DFT results

compound	symmetry	theory	computed bandgap [eV]
Pt5Ag	P-62m	optB88-vdW	0.00